We ran r2SCAN+D3(BJ) on the (100) surface of GaAs (P42/mnm) (17.3 Å film) and found that its surface formation energy is 0.6 J m-2. Experimentally, GaAs (F-43m) has a surface energy of 0.76 J/m² (single crystal, (110) face, double cantilever beam). We ran r2SCAN+SOC on the (110) surface of Pd8SbSe2 (C2/m) (7.7 Å film) (remark: doubtful: it includes the strain energy of another functional's geometry) and found that its surface formation energy is 1.0 J m-2. When trigonal PtNi3Cu2Al4(11-20) (P3m1) (film thickness 6.0 Å) is calculated with r2SCAN, the surface formation energy is 1.7 J m-2. When orthorhombic IrGe(110) (Pnma) (film thickness 9.0 Å) is calculated with PBEsol, the surface formation energy is 2.0 J m-2. We ran r2SCAN+SOC on orthorhombic Y2GaTe(001) (Cmcm) (film thickness 8.2 Å) (remark: doubtful: it includes the strain energy of another functional's geometry) and found that its surface formation energy is 1.1 J m-2. When tetragonal RhNi(100) (I41/amd) (film thickness 3.6 Å) is calculated with r2SCAN+SOC (remark: doubtful: it includes the strain energy of another functional's geometry), the surface formation energy is 2.3 J m-2. When monoclinic V2CuGa(010) (P21/m) (film thickness 7.8 Å) is calculated with r2SCAN+rVV10, the surface formation energy is 2.4 J m-2. When tetragonal Hf4InSn(101) (P4/mcc) (film thickness 8.6 Å) is calculated with HSE06 (remark: doubtful: it includes the strain energy of another functional's geometry), the surface formation energy is 1.6 J m-2.